Simulation summary

a-HfO2 (6.7 OH/nm²), surface O atom (bonded to H and 2 Hf, and to Hf of the adsorbate; donating an H bond to O; 2.6 Å below the adsorbate-free surface's top heavy atom) beside intact adsorbed Hf(OMe)4, coverage 0.84 per nm²; r2SCAN ΔSCF on r2SCAN+rVV10 geometries (remark: its lab check passed, but had no case like this; one small patch, and a learned potential made the glass); core-level O 1s binding energy (from the vacuum level of the adsorbate-free surface, calibrated to one measured line) 535.67 eV; core-level O 1s binding-energy shift (relative to the substrate's own line) 1.33 eV; initial-state part of the O 1s shift (relative to the substrate's own line) 0.81 eV; final-state (screening) part of the O 1s shift (relative to the substrate's own line) 0.52 eV
(101) face of alpha-cristobalite SiO2 carrying 4.9 hydroxyls per square nanometre as single silanols, surface O atom (bonded to H and Si, and to Hf of the adsorbate; level with the adsorbate-free surface's top heavy atom) beside the adsorbed product of the step O-Hf(NEtMe)3* → O-Hf(NEtMe)(NMeCHMe)* + HNEtMe (earlier: Hf(NEtMe)4 binds at O-H and loses NEtMe as HNEtMe), coverage 0.61 per nm²; HSE06 ΔSCF on r2SCAN+rVV10 geometries (remark: its lab check passed, but had no case like this; the product may have lower forms); core-level O 1s binding energy (from the vacuum level of the adsorbate-free surface, calibrated to one measured line) 539.70 eV; core-level O 1s binding-energy shift (relative to the substrate's own line) 1.75 eV
hydroxylated α-Al2O3(0001), with 15.3 bridging OH per nm², O atom (bonded to C and Sn; accepting an H bond from O; one of 4 alike) of intact adsorbed Sn(OMe)4, coverage 0.73 per nm²; HSE06 ΔSCF on r2SCAN+rVV10 geometries (remark: its lab check passed, but had no case like this); core-level O 1s binding energy (from the vacuum level of the adsorbate-free surface, calibrated to one measured line) 535.68 eV; core-level O 1s binding-energy shift (relative to the substrate's own line) 1.52 eV